Simulation summary

* NaCl-type titanium(II) sulfide: GFN1-xTB (tight binding) density of states within about 0.2 eV of the Fermi level 6.455 states/eV per atom, mean Fermi velocity 0.488 10⁵ m/s
* Hf2P3I3 [Pm], (001) biaxial strain, ε = +0.8%: PBE+D3(BJ) density of states within about 0.2 eV of the Fermi level 0.188 states/eV per atom, energy relative to the unstrained cell 0.657 meV/atom, mean in-plane stress, positive in tension 0.579 GPa
* DySnPBr [R3m]: rVV10 (remark: doubtful) density of states within about 0.2 eV of the Fermi level 1.061 states/eV per atom, spin polarisation near the Fermi level -58.52 %
* L12 Pd3Fe: r²SCAN density of states within about 0.2 eV of the Fermi level 0.603 states/eV per atom, mean Fermi velocity 3.954 10⁵ m/s, spin polarisation near the Fermi level -47.80 %, largest spin moment on one atom 3.479 μB [experiment: ordered moment = 2.7 μB (Cu3Au type, for Fe)]
* Pd2Ge [P63/mmc]: GGA-PBE density of states within about 0.2 eV of the Fermi level 0.577 states/eV per atom
* Hg3STe2 [P-3m1]: WC density of states within about 0.2 eV of the Fermi level 0.485 states/eV per atom
* Al2TaZr3C2 [P3m1], -1.5% uniaxial strain parallel to [0001]: LAK density of states within about 0.2 eV of the Fermi level 0.331 states/eV per atom
* 1T-palladium ditelluride, under 1.5 GPa: GGA-PBE density of states within about 0.2 eV of the Fermi level 0.515 states/eV per atom